First-principles data

| crystal | space group | functional | result |
|---|---|---|---|
| Ag2Cl9FeRb3 | P-3m1 | r²SCAN+U+rVV10 | Vzz(Ag) 0.18 ×10²¹ V/m²; Ag quadrupolar asymmetry parameter ηQ 0.00; Vzz(Fe) 0.30 ×10²¹ V/m²; Fe quadrupolar asymmetry parameter ηQ 0.00 |
| Sc2ZrNiCu2In3 | Amm2 | r2SCAN meta-GGA | Vzz(Sc) -0.84 ×10²¹ V/m²; Sc quadrupolar asymmetry parameter ηQ 0.33; modulus of the scandium nuclear quadrupole coupling e²Qq/h 4.48 MHz; highest nuclear quadrupole resonance frequency of scandium 0.949 MHz; Vzz(Zr) 2.13 ×10²¹ V/m²; Zr quadrupolar asymmetry parameter ηQ 0.43 |
| ordered Cs2Rb0.5K0.5As | P-6m2 | r²SCAN+rVV10 | Vzz(Rb) 10.4 ×10²¹ V/m²; Rb quadrupolar asymmetry parameter ηQ 0.00; modulus of the rubidium nuclear quadrupole coupling e²Qq/h 33.5 MHz; highest nuclear quadrupole resonance frequency of rubidium 16.8 MHz; Vzz(K) 4.11 ×10²¹ V/m²; K quadrupolar asymmetry parameter ηQ 0.00 |
| La2RhSn3 | Cm | r2SCAN meta-GGA | Vzz(Rh) -3.53 ×10²¹ V/m²; Rh quadrupolar asymmetry parameter ηQ 0.57 |
| SrTi(PO4)2 | C2/m | r2SCAN meta-GGA | Vzz(Sr) -6.32 ×10²¹ V/m²; Sr quadrupolar asymmetry parameter ηQ 0.46; modulus of the strontium nuclear quadrupole coupling e²Qq/h 46.6 MHz; highest nuclear quadrupole resonance frequency of strontium 7.64 MHz; Vzz(Ti) -4.92 ×10²¹ V/m²; Ti quadrupolar asymmetry parameter ηQ 0.06 |
| AsC2SZr4 | P-6m2 | r2SCAN meta-GGA | Vzz(S) 2.12 ×10²¹ V/m²; S quadrupolar asymmetry parameter ηQ 0.00; modulus of the sulfur nuclear quadrupole coupling e²Qq/h 3.55 MHz; highest nuclear quadrupole resonance frequency of sulfur 1.77 MHz |
| Cs2Np3O12Pa | P-1 | r²SCAN+U | Vzz(Cs) 0.44 ×10²¹ V/m²; Cs quadrupolar asymmetry parameter ηQ 0.92; modulus of the cesium nuclear quadrupole coupling e²Qq/h 0.037 MHz; highest nuclear quadrupole resonance frequency of cesium 0.007 MHz |
| Ag3Ni2O6Rh | C2/m | r²SCAN+U | Vzz(Ni) 0.43 ×10²¹ V/m²; Ni quadrupolar asymmetry parameter ηQ 0.04; modulus of the nickel nuclear quadrupole coupling e²Qq/h 1.69 MHz; highest nuclear quadrupole resonance frequency of nickel 0.843 MHz; Vzz(Rh) -3.58 ×10²¹ V/m²; Rh quadrupolar asymmetry parameter ηQ 0.04 |
| ordered CaRh2Sn1.5Ge0.5 | P-4m2 | r2SCAN meta-GGA | Vzz(Ca) 0.59 ×10²¹ V/m²; Ca quadrupolar asymmetry parameter ηQ 0.34; modulus of the calcium nuclear quadrupole coupling e²Qq/h 0.582 MHz; highest nuclear quadrupole resonance frequency of calcium 0.123 MHz; Vzz(Ge) -4.87 ×10²¹ V/m²; Ge quadrupolar asymmetry parameter ηQ 0.00 |
| GeInPt | C2/m | r2SCAN meta-GGA | Vzz(In) 13.4 ×10²¹ V/m²; In quadrupolar asymmetry parameter ηQ 0.98; modulus of the indium nuclear quadrupole coupling e²Qq/h 251 MHz; highest nuclear quadrupole resonance frequency of indium 38.3 MHz; Vzz(Ge) -5.17 ×10²¹ V/m²; Ge quadrupolar asymmetry parameter ηQ 0.13 |
| Mg3Sb2 | Ia-3 | r²SCAN+rVV10 | Vzz(Mg) -0.70 ×10²¹ V/m²; Mg quadrupolar asymmetry parameter ηQ 0.97; modulus of the magnesium nuclear quadrupole coupling e²Qq/h 3.36 MHz; highest nuclear quadrupole resonance frequency of magnesium 0.892 MHz |
| CsCuF6La | Imma | r²SCAN+U | Vzz(Cs) 3.57 ×10²¹ V/m²; Cs quadrupolar asymmetry parameter ηQ 0.14; modulus of the cesium nuclear quadrupole coupling e²Qq/h 0.296 MHz; highest nuclear quadrupole resonance frequency of cesium 0.063 MHz; Vzz(La) 8.70 ×10²¹ V/m²; La quadrupolar asymmetry parameter ηQ 0.86 |